* tetragonal Sn5Cu3O8 in #99, (001) in-plane biaxial strain of -0.75%: rev-vdW-DF2 a 3.806 Å, lattice constant c 18.11 Å, theoretical density 5.774 g/cm³, mean nearest-neighbour (NN) spacing 2.110 Å, d_min(O–first shell) 1.940 Å, maximum first-shell bond length around oxygen 2.253 Å
* trigonal TiMoSTe3 in #156: rev-vdW-DF2 formation energy per atom -0.6 eV atom⁻¹
* rhombohedral Pb3CdSSe3 in #160, (0001) in-plane biaxial strain of -1%: DFT-PBE (remark: doubtful) average electron effective mass 0.13 m0
* tetragonal NaMnBi in #129, (110) in-plane biaxial strain of +1.5%: PW91 max. atomic spin moment ms 4.000 μ_B [expt.: unstrained NaMnBi (PbFCl type, P4/nmm): ordered moment = 4.58 μB (for Mn, extrapolated to 0 K)]